Simulation summary

monoclinic AgPtO2 (space group P2/m); DFT-r2SCAN; G-modulus: 37 GPa; modulus of elasticity in tension: 101 GPa
B3 ZnO; a symmetry test for polarity (on r2SCAN+rVV10's structure); intrinsic coercive electric field E_c: 0 MV/cm
hexagonal BaPt (space group P6_3/mmc), (11-24) slab; r2SCAN+rVV10; WF: 2.53 eV
tetragonal Nb8Tc (space group I4/mmm), (1 0 0) slab; DFT-r2SCAN; WF: 3.69 eV
monoclinic SnS2O6F2 (space group P2_1/c), (1 0 0) slab; r2SCAN+rVV10; surface formation energy: 0.22 J/m^2
monoclinic Hf2FeSi2 (space group C2/m); DFT-r2SCAN; magnetization M: 0.00 μ_B/atom
hexagonal GaTe (space group P63/mmc); r2SCAN+D4; frequency of the softest optical mode at the Brillouin-zone center: 16 cm-1; frequency of the highest optical mode at the Γ point (LO–TO splitting included): 288 cm-1; highest principal value of the static permittivity tensor ε(0): 11.46
trigonal PbAs2O6 (space group P-31m); DFT-r2SCAN; G-modulus: 62 GPa; modulus of elasticity in tension: 160 GPa
monoclinic Ba2Bi2O2Te3 (space group C2/m), (2 0 -1) slab; DFT-r2SCAN; surface formation energy: 0.21 J/m^2
tetragonal LiSrN (space group P4_2/mmc); r2SCAN+rVV10; G-modulus: 29 GPa; modulus of elasticity in tension: 76 GPa
hexagonal Ta2BS (space group P6_3/mmc); DFT-r2SCAN; heat of formation: -0.94 eV/atom
Mg4Ag3 (space group I4/mmm); DFT-r2SCAN; density ρ: 5.36 g/cm³; formation energy ΔE_cp relative to the most competing phases: 2 meV atom⁻¹; cohesive energy: 2.39 eV/atom; density of states at the Fermi level: 0.27 per eV per atom
orthorhombic Sc3NbP2 (space group Pmc2_1); DFT-r2SCAN; highest zone-centre vibrational wavenumber excluding the longitudinal-optical (LO) shift: 379 cm-1; lowest optic-mode frequency ω_opt,min: 109 cm-1; r.m.s. frequency √⟨ω²⟩ of the vibrational modes: 237 cm-1
tetragonal Sc2MoO6 (space group P4_2/mnm); PBE0, of the electrons alone, at long wavelengths; Δn: 0.089; refraction index: 2.229
tetragonal La2Hf2O5S2 (space group I4/mmm); DFT-r2SCAN; compression modulus: 131 GPa
BaAg2SiSe4 (space group I222); r2SCAN+rVV10; heat of formation: -0.92 eV/atom